Calculated properties

* rhombohedral AlF$_{3}$, interstitial Ar atom (Ar$_{i}$): HSE06 hybrid DFT distance from the Ar atom to its nearest neighbour, F (charge +1) 2.06 Å, distance from the Ar atom to its nearest neighbour, F (charge 0) 2.39 Å